Simulation summary

crystal & case & method & remark & result \\
\hline
free-standing (111) slab of polar orthorhombic (Pca21) Hf$_{0.5}$Zr$_{0.5}$O$_{2}$ with 2 cation layers & polar c axis, layer-by-layer Hf/Zr ordering, coverage of 4 H$_{2}$O on each face with 1 H⁺ relocated from the positive to the negative face, both per 45 Å² & r2SCAN+rVV10 & not checked against measurements; some molecules are loosely bound and turn easily; sensitive to the arrangement of H; the k-mesh can miss a band edge & ionisation energy (polarization's positive face) 6.22 eV; ionisation energy (polarization's negative face) 5.19 eV \\
free-standing (011) slab of polar orthorhombic (Pca21) HfO$_{2}$ with 8 cation layers & polar c axis, +1.5% in-plane biaxial strain, 1 OH⁻ on the P+ face and 1 H⁺ on the P− face per 38 Å² & one-shot HSE06 on r2SCAN+rVV10 orbitals and geometries & this method missed its lab check; sensitive to the arrangement of H; the k-mesh can miss a band edge & ionisation energy (from the bulk band edge, polarization's positive face) 8.30 eV; ionisation energy (from the bulk band edge, polarization's negative face) 6.73 eV \\
free-standing (001) slab of polar orthorhombic (Pca21) ZrO$_{2}$ with 6 cation layers & polar axis along c, bare slab, optimized in-plane lattice constants, areas and face labels from the as-cut cell and its polarization & one-shot HSE06 on r2SCAN+rVV10 orbitals and geometries & not checked against measurements; the film left that phase as it relaxed, and what it became depends on the search; the k-mesh can miss a band edge & ionisation energy (polarization's positive face) 9.05 eV; ionisation energy (polarization's negative face) 9.04 eV; electron affinity (polarization's positive face) 3.18 eV; electron affinity (polarization's negative face) 3.18 eV; calculated band gap (counting any surface states) 5.9 eV \\